{"compound": "BaCoPaO5", "space_group": "C2/c, No. 15", "method": "r²SCAN+U", "principal EFG component V_zz at the Ba site [×10²¹ V/m²]": 19.9, "(V_xx − V_yy)/V_zz at the Ba site": 0.44, "Ba quadrupolar coupling magnitude [MHz]": 114, "maximum barium nuclear quadrupole resonance (NQR) frequency [MHz]": 58.8, "principal EFG component V_zz at the Co site [×10²¹ V/m²]": 15.6, "(V_xx − V_yy)/V_zz at the Co site": 0.58}